DFT results

LiCrAsO (Pmma) | DFT (r2SCAN) | μ_Cr 1.89 μB | μ_As -0.23 μB | μ_O 0.03 μB